DFT results

SnPtS2Se2 (Pm, #6), two-dimensional (2D) nanosheet, 1 ML
functional: PBE+D3(BJ)
remark: doubtful
EA: 4.98 eV

Ta3Nb2C5 (C2/m, #12), neutral V_Nb center, 30-atom supercell
functional: r2SCAN
average outward relaxation of the first-neighbor shell around the defect: 0.039 angstrom
largest displacement magnitude among host-lattice atoms: 0.135 angstrom

Ti2SiGeN4O2 (P1)
functional: MACE-MPA-0+D3(BJ) (machine-learned potential)
bulk modulus B0: 53 GPa

PtPdSi (Amm2, #38)
functional: PBE
volume per atom: 14.7 Å^3/atom

vacancy-ordered double perovskite Cs2SnCl6
functional: PBEsol
computed widest band gap in the vicinity of the Fermi level: 2.650 eV
computed energy gap between occupied and unoccupied states: 2.650 eV
lab value: band gap 3.9 eV (vacancy-ordered double perovskite)

zinc-blende CdS (110) surface, 8.4 Å thick film
functional: rSCAN
remark: doubtful: it includes the strain energy of another functional's geometry
surface energy σ: 0.44 J/m2

B3 AlP (110) surface, 13.5 Å thick film
functional: PET-OMAD-S (machine-learned potential)
surface energy σ: 1.02 J/m2

Pb, (0001)-oriented film, t ≈ 15 Å, outermost Pb atoms replaced with Ge
functional: PBEsol
vacuum work function: 4.39 eV

Mg2AsI (R3m, #160)
functional: PBE
volume per atom: 33.1 Å^3/atom

LaAlTa2O8 (Cm, #8)
functional: vdW-DF-C09
remark: doubtful
hole effective mass mh* harmonically averaged over directions: 4.572 m₀

SnGeSi5C5 (Cm, #8)
functional: PBEsol
D(E) averaged from about 0.4 eV below to about 0.4 eV above EF: 0.152 states/eV per atom

WMoN2 (Pmm2, #25)
functional: r2SCAN
D(E) averaged from about 0.4 eV below to about 0.4 eV above EF: 0.529 states/eV per atom

Zr4CoAu (I422)
functional: EAM (force field)
bulk modulus B0: 118 GPa

Sb2Te3 (R-3m, #166), two-dimensional (2D) nanosheet, 2 ML
functional: HSE06
ionization energy: 4.83 eV

KLaPdO3 (C2/m, #12)
functional: revPBE
computed direct band gap: 0.854 eV

Mg7SeTe6 (R-3m, #166), neutral V_Te center (site 2 of 3), 42-atom supercell
functional: PBEsol0
remark: doubtful
computed widest band gap in the vicinity of the Fermi level: 1.014 eV

HfZr2N3 (P2/m)
functional: PBE
lattice parameter a: 5.614 angstrom
unit-cell edge length b: 3.233 angstrom
c-axis lattice parameter: 7.939 angstrom

TiMoN (I41md)
functional: optB88-vdW
remark: doubtful: it includes the strain energy of another functional's geometry
formation enthalpy: -0.95 eV/atom

PdNiGe2 (Pmn21, #31)
functional: PBE
D(E) averaged from about 0.2 eV below to about 0.2 eV above EF: 0.292 states/eV per atom

Al2Cu, (101) film, about 10 Å thick
functional: r2SCAN
vacuum work function: 4.62 eV

MnCoP (010) surface (Pnma, #62), 6.8 Å thick film
functional: PET-OMat-S (machine-learned potential)
surface energy σ: 2.09 J/m2

CaMg2I6, neutral V_Mg center in a sheet, 27-site supercell, all Δμ = 0 relative to the elemental phases
functional: PET-OMat-S+D3(BJ) (machine-learned potential)
E_form: 4.62 eV

VTaNbC3 (P3m1, #156), neutral Ta_Nb center, 24-atom supercell
functional: PBEsol
D(E) averaged from about 0.4 eV below to about 0.4 eV above EF: 0.390 states/eV per atom

TaNbMo2As8 (Cm, #8)
functional: r2SCAN
D(E) averaged from about 0.4 eV below to about 0.4 eV above EF: 0.299 states/eV per atom

ZrPtSi (Pnma, #62)
functional: LDA (VWN)
computed energy gap between occupied and unoccupied states: 0.000 eV

Ga3PAsSb (Cm)
functional: PET-MAD-S 1.6 (machine-learned potential)
formation enthalpy: -0.37 eV/atom

GeSi5N8 (Pm, #6), neutral V_N center (site 8 of 8), 28-site supercell, all Δμ = 0 relative to the elemental phases
functional: MACE-MPA-0+D3(BJ) (machine-learned potential)
E_form: 3.98 eV

InGa2Sb3 (P3m1, #156), neutral V_Sb center (next to 1 Ga and 3 In), 24-atom supercell
functional: HSE06
remark: doubtful
total magnetization of the cell: 0.493 Bohr magnetons
maximum atom-resolved spin moment: 0.043 Bohr magnetons

LaCuOS (P-6m2), (11-20) surface, 6.0 Å film
functional: PBE+U+D3
ionization energy: 3.87 eV

Ge3Si3N8 (P-6), Ce substituting for Si, 1 in 6
functional: PBE+D3(BJ)
remark: doubtful: it includes the strain energy of another functional's geometry
energy of substitution: 2.19 eV

Hf2NbMoN4 (P-6m2, #187)
functional: LDA
D(E) averaged from about 0.4 eV below to about 0.4 eV above EF: 0.426 states/eV per atom

Ti4Cu2O (F-43m), Li substituting for Cu (6-fold site), 1 in 8
functional: MACE-MPA-0 (machine-learned potential)
energy of substitution: 0.82 eV